Calculated properties

## GaF3(01-12) at its fivefold site, ligand transfer F* + HI → I* + HF, which hands I to a top Ga atom (originally bonded to 5 F), 2.01 nm² cell
r2SCAN+rVV10 results
remark: the product has a lower form
new I–Ga bond length in the product: 2.49 angstrom